Crystal, Space group, Theory, Result
HfRhCuZn, I-4m2, r2SCAN meta-GGA, nearest neighbours (Hf–Cu) 2.73 Å; nearest neighbours (Hf–Rh) 2.73 Å; nearest neighbours (Rh–Zn) 2.73 Å
CeTcAsN, "P4/nmm, tetragonal", r2SCAN meta-GGA, field gradient Vzz (Tc) 4.18 ×10²¹ V/m²; field gradient's asymmetry (Tc) 0.00; quadrupole coupling size (Tc) 13.0 MHz; highest NQR line (Tc) 2.17 MHz; field gradient Vzz (As) -3.96 ×10²¹ V/m²; field gradient's asymmetry (As) 0.00
Zr₂O, "P3̄1m, trigonal", r2SCAN meta-GGA, interband ε2 (0.5 eV) 30; interband ε2 (0.75 eV) 33; interband ε2 (1 eV) 27; interband ε2 (1.25 eV) 21; interband ε2 (1.5 eV) 22; interband ε2 (2 eV) 19
Ti₃Au₄Sn₄, "I4̄2m, tetragonal", r2SCAN meta-GGA, shear modulus 36.2 GPa; Young's modulus 97.6 GPa; Poisson ratio 0.35; density 9.42 g/cm³; hydrostatic bulk modulus 106 GPa; universal anisotropy index 0.84
GdB12, Fm-3m, r2SCAN meta-GGA, field gradient Vzz (B) 1.10 ×10²¹ V/m²; field gradient's asymmetry (B) 0.91; quadrupole coupling size (B) 1.08 MHz; highest NQR line (B) 0.608 MHz
Nb5CuSn3, P63/mcm, r2SCAN meta-GGA, absorption of a small sphere in water (400 to 700 nm) 14 μm²/μm³; absorption of a small sphere in water (700 to 1350 nm) 5.0 μm²/μm³
Ta3Zn4, I4/mmm, r2SCAN meta-GGA, colour CIELAB (L*) 76; colour CIELAB (a*) 0.00; colour CIELAB (b*) 1; colour CIELAB (C*) 1
TlCuRuCl₆, "P2₁, monoclinic", r²SCAN+rVV10, hole mass (along a) 2.7 m_e; hole mass (along b) 5.0 m_e; hole mass (normal to the ab plane) 13 m_e
Y₃AlO₆, "Cmc2₁, orthorhombic", GW (G0W0 from r²SCAN), calculated least direct gap 6.88 eV; quasiparticle weight at valence top 0.78; quasiparticle weight at conduction bottom 0.84; calculated band gap with spin-orbit coupling 6.74 eV; calculated least direct gap with spin-orbit coupling 6.88 eV
RbK₂AgBr₅, "Cmc2₁, orthorhombic", r²SCAN+rVV10, "electrons per atom (filled shells, Br 4p) 5.6; band centre from the valence band top (filled shells, Br 4p) -1.63 eV"
KNa₄CuO₂S, "P4/mmm, tetragonal", r²SCAN with spin–orbit coupling, valence spin splitting 0.00 meV; valence spin splitting coefficient α 0.00 eV Å; conduction spin splitting 0.00 meV; conduction spin splitting coefficient α 0.00 eV Å
CaIrPtAl₂, "P4/nmm, tetragonal", r2SCAN meta-GGA, states at the Fermi level 0.36 per eV per atom